Calculated properties

Formula, Case, Theory, Remark, Result
H-covered Si(111), "reaction Si3H8(g) + H* → SiH3* + Si2H6(g) (exchange with a surface group; the molecule's Si atom gives one of its own H atoms to the leaving group, and takes the surface's) at a surface Si atom, 1.15 nm² surface cell", ωB97M-V//r²SCAN+rVV10, not checked against measurements, "adsorption energy before reaction (negative if bound) -0.39 eV; reaction energy (from the separated reactants to the separated products) -0.30 eV; reaction energy (from the separated reactants to the adsorbed products, before desorption) -0.62 eV; desorption energy of the gaseous product 0.32 eV"
hydroxylated (101) surface of α-cristobalite SiO2 with 4.9 single silanol groups nm⁻², "etch step (*CH2)(*O)2SiF + H(g) → (*O)2SiHF + *CH2• (H• breaking the Si-C back bond, from the Si side; CH2 in place of one of the site's O neighbours), 1.63 nm² surface cell", rev-vdW-DF2//r²SCAN+rVV10, not checked against measurements, adsorption energy before reaction (negative if bound) -0.06 eV; reaction energy (from the separated reactants to the product) 0.36 eV